According to DFT (r2SCAN), Sc4CoSb (C2/c) has a magnetisation of 0.027 T and a spin polarisation at Fermi level of -35 %.
At the r2SCAN+U+rVV10 level, KNiInCl6 (P312) shows a magnetisation of 0.097 T.
At the DFT (r2SCAN) level, Nb14FeIr (P4/mmm) shows a magnetisation of 0.034 T and a spin polarisation at Fermi level of -7 %.
According to DFT (r2SCAN), CrFe5Pt6 (Cmmm) has a magnetisation of 1.00 T and a spin polarisation at Fermi level of -56 %.
At the DFT (r2SCAN) level, YbNi2 (Fd-3m) shows a magnetisation of 0.17 T and a spin polarisation at Fermi level of -70 %.
At the DFT (r2SCAN) level, SrNpVO6 (P312) shows a magnetisation of 0.18 T.
According to r2SCAN+rVV10, C9H12CuN4O6 (P-1) has a magnetisation of 0.039 T.
According to r2SCAN+U, Cu3ZnFe4O12 (Im-3) has a magnetisation of 0.54 T and a spin polarisation at Fermi level of 100 %.
According to DFT (r2SCAN), RhPt6Zn (P4/mmm) has a magnetisation of 0.21 T and a spin polarisation at Fermi level of -18 %.
At the DFT (r2SCAN) level, V6Cr5Ir (Immm) shows a magnetisation of 0.15 T and a spin polarisation at Fermi level of -62 %.
At the r2SCAN+U level, Ce4U2O11 (C2) shows a magnetisation of 0.28 T and a spin polarisation at Fermi level of 100 %.
According to DFT (r2SCAN), Ti4Co2Ge5 (Ibam) has a magnetisation of 0.094 T and a spin polarisation at Fermi level of 8 %.